Calculated properties

1. chalcopyrite InGaP$_{2}$, (101) slab, half a plane of P termination above In: r2SCAN meta-GGA surface energy per unit area 1.03 J m-2
2. pyrite-type SiN$_{2}$, (201) slab, N termination above N and 2 Si: r2SCAN meta-GGA surface energy per unit area 3.45 J m-2
3. LaZn$_{2}$InAl in No. 119, (001) slab, half a plane of La termination above Zn: r2SCAN meta-GGA surface energy per unit area 1.55 J m-2
4. CoAuS$_{2}$ in No. 166, (11$\bar{2}$0) slab, CoAuS$_{2}$ termination above CoAuS$_{2}$: r2SCAN meta-GGA surface energy per unit area 0.88 J m-2
5. HgSn$_{3}$SbP in No. 11, (001) slab, Sb termination above 2 Sn: r2SCAN+rVV10 surface energy per unit area 0.37 J m-2
6. CsMgBr3 in P63/mmc, (21-30) surface, ending in half a plane of Br over Br (out of CsBr), Cs (out of CsBr), half a plane of Br and 2 Mg: r2SCAN+rVV10 surface energy per unit area 0.24 J m-2
7. Ta4CoP in P4/mcc, (100) surface, ending in half a plane of P over Ta: r2SCAN meta-GGA surface energy per unit area 2.52 J m-2
8. Ca$_{2}$B$_{2}$O$_{5}$ in No. 14, (10$\bar{4}$) slab, O termination above 2 O: r2SCAN meta-GGA surface energy per unit area 0.53 J m-2